First-principles data

r2SCAN meta-GGA run on Sc4Ni5Zn (P4/mmm) finished: partial DOS of Sc 3d states at E_F per eV and Sc atom = 0.49, partial DOS of Ni 3d states at E_F per eV and Ni atom = 0.43, partial DOS of Zn 3d states at E_F per eV and Zn atom = 0.005
r2SCAN meta-GGA run on Zr2Co12B7 (P-6) finished: partial DOS of Zr 4d states at E_F per eV and Zr atom = 0.28, partial DOS of Co 3d states at E_F per eV and Co atom = 0.59, partial DOS of B 2p states at E_F per eV and B atom = 0.12
r2SCAN meta-GGA run on Ca3Pd4In7 (C2/m) finished: partial DOS of Ca 3d states at E_F per eV and Ca atom = 0.29, partial DOS of Pd 4d states at E_F per eV and Pd atom = 0.18, partial DOS of In 5s states at E_F per eV and In atom = 0.050, partial DOS of In 5p states at E_F per eV and In atom = 0.39
r2SCAN meta-GGA run on LaPtZn2Ga (Imm2) finished: partial DOS of La 5d states at E_F per eV and La atom = 1.12, partial DOS of La 4f states at E_F per eV and La atom = 0.12, partial DOS of Pt 5d states at E_F per eV and Pt atom = 0.32, partial DOS of Zn 3d states at E_F per eV and Zn atom = 0.016, partial DOS of Ga 4s states at E_F per eV and Ga atom = 0.045, partial DOS of Ga 4p states at E_F per eV and Ga atom = 0.75
r2SCAN meta-GGA run on Y2Pt4AlSi3 (P-4m2) finished: partial DOS of Y 4d states at E_F per eV and Y atom = 0.71, partial DOS of Pt 5d states at E_F per eV and Pt atom = 0.36, partial DOS of Al 3p states at E_F per eV and Al atom = 0.35, partial DOS of Si 3p states at E_F per eV and Si atom = 0.36
r2SCAN meta-GGA run on CsMnN2 (Cmce) finished: partial DOS of Mn 3d states at E_F per eV and Mn atom = 0.55, partial DOS of N 2p states at E_F per eV and N atom = 0.17
r2SCAN meta-GGA run on HfNbMo2 (P4/mmm) finished: partial DOS of Hf 5d states at E_F per eV and Hf atom = 0.78, partial DOS of Nb 4d states at E_F per eV and Nb atom = 0.64, partial DOS of Mo 4d states at E_F per eV and Mo atom = 1.24
r2SCAN meta-GGA run on Ti12CoGa3 (Pmm2) finished: partial DOS of Ti 3d states at E_F per eV and Ti atom = 1.07, partial DOS of Co 3d states at E_F per eV and Co atom = 0.88, partial DOS of Ga 4s states at E_F per eV and Ga atom = 0.013, partial DOS of Ga 4p states at E_F per eV and Ga atom = 0.18
r2SCAN meta-GGA run on PdPtGa2 (P2_1) finished: partial DOS of Pd 4d states at E_F per eV and Pd atom = 0.14, partial DOS of Pt 5d states at E_F per eV and Pt atom = 0.19, partial DOS of Ga 4s states at E_F per eV and Ga atom = 0.052, partial DOS of Ga 4p states at E_F per eV and Ga atom = 0.18
r2SCAN+rVV10 run on CaBi2Cu2O4Te2 (I4/mmm) finished: partial DOS of Te 5p states at E_F per eV and Te atom = 0.55
r2SCAN meta-GGA run on Ag4In (Fdd2) finished: partial DOS of Ag 4d states at E_F per eV and Ag atom = 0.038, partial DOS of In 5s states at E_F per eV and In atom = 0.079, partial DOS of In 5p states at E_F per eV and In atom = 0.53
r2SCAN meta-GGA run on MgAg3Zn2 (Cmmm) finished: partial DOS of Ag 4d states at E_F per eV and Ag atom = 0.028, partial DOS of Zn 3d states at E_F per eV and Zn atom = 0.004
r2SCAN meta-GGA run on Ti7Rh4Ir2B8 (Pm) finished: partial DOS of Ti 3d states at E_F per eV and Ti atom = 0.59, partial DOS of Rh 4d states at E_F per eV and Rh atom = 0.43, partial DOS of Ir 5d states at E_F per eV and Ir atom = 0.42, partial DOS of B 2p states at E_F per eV and B atom = 0.078
r2SCAN meta-GGA run on La3Pd4Sn7 (C2/m) finished: partial DOS of La 5d states at E_F per eV and La atom = 0.65, partial DOS of La 4f states at E_F per eV and La atom = 0.11, partial DOS of Pd 4d states at E_F per eV and Pd atom = 0.23, partial DOS of Sn 5s states at E_F per eV and Sn atom = 0.069, partial DOS of Sn 5p states at E_F per eV and Sn atom = 0.38
r2SCAN meta-GGA run on Fe5PdPt6 (Cmmm) finished: partial DOS of Fe 3d states at E_F per eV and Fe atom = 0.67, partial DOS of Pd 4d states at E_F per eV and Pd atom = 0.38, partial DOS of Pt 5d states at E_F per eV and Pt atom = 0.24
r2SCAN+rVV10 run on Tb6CoTe2 (Pmc21) finished: partial DOS of Tb 5d states at E_F per eV and Tb atom = 0.80, partial DOS of Co 3d states at E_F per eV and Co atom = 0.45, partial DOS of Te 5s states at E_F per eV and Te atom = 0.007, partial DOS of Te 5p states at E_F per eV and Te atom = 0.052
r2SCAN meta-GGA run on ScZrCu3 (C2/m) finished: partial DOS of Sc 3d states at E_F per eV and Sc atom = 0.52, partial DOS of Zr 4d states at E_F per eV and Zr atom = 0.97, partial DOS of Cu 3d states at E_F per eV and Cu atom = 0.076
r2SCAN+rVV10 run on La8IrSe4S3 (R-3m) finished: partial DOS of La 5d states at E_F per eV and La atom = 0.77, partial DOS of La 4f states at E_F per eV and La atom = 0.099, partial DOS of Ir 5d states at E_F per eV and Ir atom = 0.080, partial DOS of Se 4p states at E_F per eV and Se atom = 0.047, partial DOS of S 3p states at E_F per eV and S atom = 0.042
r2SCAN+rVV10 run on Rb2Hg2Bi (Immm) finished: partial DOS of Hg 5d states at E_F per eV and Hg atom = 0.010, partial DOS of Bi 6s states at E_F per eV and Bi atom = 0.015, partial DOS of Bi 6p states at E_F per eV and Bi atom = 0.77
r2SCAN meta-GGA run on Mg6RhAg (I4/mmm) finished: partial DOS of Rh 4d states at E_F per eV and Rh atom = 0.43, partial DOS of Ag 4d states at E_F per eV and Ag atom = 0.035
r2SCAN meta-GGA run on Sc3Mg6Ag (P2_1/m) finished: partial DOS of Sc 3d states at E_F per eV and Sc atom = 1.15, partial DOS of Ag 4d states at E_F per eV and Ag atom = 0.025
r2SCAN meta-GGA run on Sc3OsC4 (C2/m) finished: partial DOS of Sc 3d states at E_F per eV and Sc atom = 0.19, partial DOS of Os 5d states at E_F per eV and Os atom = 0.42, partial DOS of C 2p states at E_F per eV and C atom = 0.15
r2SCAN meta-GGA run on La3Ni2As2N3 (I4/mmm) finished: partial DOS of La 5d states at E_F per eV and La atom = 0.36, partial DOS of La 4f states at E_F per eV and La atom = 0.067, partial DOS of Ni 3d states at E_F per eV and Ni atom = 0.67, partial DOS of As 4s states at E_F per eV and As atom = 0.032, partial DOS of As 4p states at E_F per eV and As atom = 0.26, partial DOS of N 2p states at E_F per eV and N atom = 0.072
r2SCAN+rVV10 run on PtUSe4 (P2/m) finished: partial DOS of Pt 5d states at E_F per eV and Pt atom = 0.44, partial DOS of U 6d states at E_F per eV and U atom = 0.11, partial DOS of U 5f states at E_F per eV and U atom = 0.91, partial DOS of Se 4p states at E_F per eV and Se atom = 0.23
r2SCAN meta-GGA run on Mg3ZrAu2 (Pmc21) finished: partial DOS of Zr 4d states at E_F per eV and Zr atom = 1.42, partial DOS of Au 5d states at E_F per eV and Au atom = 0.071
r2SCAN meta-GGA run on Nb5Ga2Ge (I4/mcm) finished: partial DOS of Nb 4d states at E_F per eV and Nb atom = 0.57, partial DOS of Ga 4s states at E_F per eV and Ga atom = 0.021, partial DOS of Ga 4p states at E_F per eV and Ga atom = 0.14, partial DOS of Ge 4s states at E_F per eV and Ge atom = 0.012, partial DOS of Ge 4p states at E_F per eV and Ge atom = 0.081
r2SCAN meta-GGA run on Sc3RhGa2AlSn2 (Amm2) finished: partial DOS of Sn 5p states at E_F per eV and Sn atom = 0.086
r2SCAN meta-GGA run on V6MoGe (Cmmm) finished: partial DOS of V 3d states at E_F per eV and V atom = 0.92, partial DOS of Mo 4d states at E_F per eV and Mo atom = 0.23, partial DOS of Ge 4s states at E_F per eV and Ge atom = 0.033, partial DOS of Ge 4p states at E_F per eV and Ge atom = 0.14
r2SCAN meta-GGA run on Mg3In4 (Cmmm) finished: partial DOS of In 5s states at E_F per eV and In atom = 0.097, partial DOS of In 5p states at E_F per eV and In atom = 0.39
r2SCAN meta-GGA run on CrTh2N3 (Immm) finished: partial DOS of Cr 3d states at E_F per eV and Cr atom = 0.15, partial DOS of Th 6d states at E_F per eV and Th atom = 0.13, partial DOS of Th 5f states at E_F per eV and Th atom = 0.094, partial DOS of N 2p states at E_F per eV and N atom = 0.024
r2SCAN meta-GGA run on Y3Mg3PtCuZn (P-6) finished: partial DOS of Y 4d states at E_F per eV and Y atom = 1.34, partial DOS of Pt 5d states at E_F per eV and Pt atom = 0.13, partial DOS of Cu 3d states at E_F per eV and Cu atom = 0.075, partial DOS of Zn 3d states at E_F per eV and Zn atom = 0.013
r2SCAN meta-GGA run on Mg6CuAg5 (Cmmm) finished: partial DOS of Cu 3d states at E_F per eV and Cu atom = 0.052, partial DOS of Ag 4d states at E_F per eV and Ag atom = 0.024